| compound | space group | system | method | remark | VBM depth below vacuum [eV] |
|---|---|---|---|---|---|
| PtSSe | - | 2D slab | HSE12s+SOC | doubtful | 6.26 |
| NaIO<sub>3</sub> | Pnma | (100) surface plane, 12.8-Å-thick slab | r2SCAN+rVV10 | - | 7.32 |
| CdHgOSe | Pca21 | (100) surface, 10.0 Å film | r2SCAN+rVV10 | - | 5.67 |
| YWN<sub>3</sub> | C2/m | (010) surface plane, 3.6-Å-thick slab | DFT-r2SCAN | - | 5.25 |
| Rb2MgCl2Br2 | I4/mmm | (100) surface, 12.5 Å film | DFT-HSE06 | - | 6.54 |
| Sb4S2SeTe3 | Cm | sheet, 2 layers | DFT (LDA) | doubtful | 6.05 |
| In<sub>2</sub>GaAlS<sub>6</sub> | C2/c | (110) surface plane, 8.3-Å-thick slab | HSE03 | - | 6.74 |
| GaTeSiAs | P3m1 | sheet, 4 layers | r2SCAN+D3(BJ) | doubtful | 5.36 |
| YBiO<sub>2</sub>I<sub>2</sub> | P4mm | 2D slab, N = 2 layers | r2SCAN+D3(BJ) | doubtful | 6.50 |
| CdHg<sub>2</sub>Zn<sub>2</sub>S<sub>5</sub> | R3m | (11-20) surface plane, 4.0-Å-thick slab | DFT-r2SCAN | - | 6.05 |
| Rb<sub>3</sub>AuI<sub>2</sub> | I4/mmm | (100) surface plane, 10.2-Å-thick slab | DFT-HSE06 | - | 5.06 |
| Ge<sub>2</sub>Si<sub>5</sub>C | Cm | (010) surface plane, 9.2-Å-thick slab | DFT-r2SCAN | - | 4.88 |
| In<sub>6</sub>P<sub>5</sub>As | C2 | (100) surface plane, 6.3-Å-thick slab | DFT-HSE06 | - | 5.52 |
| K2NiF4-type Ca2SiO4 | I4/mmm | (100) surface, 7.1 Å film | DFT-HSE06 | - | 4.95 |
| KBr3 | P-1 | (010) surface, 12.3 Å film | DFT-HSE06 | - | 6.48 |
| Pb<sub>2</sub>HgS<sub>3</sub> | C2/m | (100) surface plane, 12.0-Å-thick slab | DFT-r2SCAN | - | 4.74 |
| GaAl<sub>2</sub>N<sub>3</sub> | I-4m2 | (100) surface plane, 4.7-Å-thick slab | DFT-r2SCAN | - | 5.43 |
| ordered Bi<sub>2</sub>S<sub>2.5</sub>Se<sub>0.5</sub> | C2/m | (010) surface plane, 4.0-Å-thick slab | MS1 | - | 5.67 |
| Sc2S3 | C2/c | (010) surface, 10.8 Å film | DFT-HSE06 | - | 6.52 |
| Ag<sub>2</sub>CdP<sub>2</sub>S<sub>6</sub> | - | neutral phosphorus on the silver site in a sheet, 33-atom supercell | DFT-PBEsol | doubtful | 5.17 |
| ordered GeSe<sub>0.5</sub>Te<sub>0.5</sub> | Pmc2<sub>1</sub> | 2D slab, N = 3 layers | DFT (LDA) | doubtful: the cells may differ in a second way, such as a distortion that only some of them made, so their differences needn't come from the stated change | 4.20 |
| CsMgTlTe2 | C2/m | (010) surface, 4.7 Å film | HSEsol | - | 4.36 |
| CsKSiH6 | F-43m | (110) surface, 8.6 Å film | DFT-HSE06 | - | 4.91 |
| Ba2ZnNAs | P21/m | (010) surface, 6.2 Å film | HISS | - | 3.35 |